First-principles data

Q: What does GGA-PBEsol give for tetragonal La$_{4}$PdAg$_{3}$ intermetallic (P4/mmm)?
A: The bulk modulus is 62 GPa.